Simulation summary

crystal, space group, case, functional, remark, energy relative to the R3 ordering with 25% unlike pairs [meV atom⁻¹]
ScInGa2O6, R3, R3 order with 38% unlike pairs, PBE, doubtful: it includes the strain energy of another functional's geometry, 0.721
ordered MgGe0.5Si0.5O3, R3, "R3-ordered, unlike-pair fraction 100%", PBE, -, 89.18
InGaAl2O6, R3, R3 order with 88% unlike pairs, BLYP+D3, doubtful: it includes the strain energy of another functional's geometry, 12.43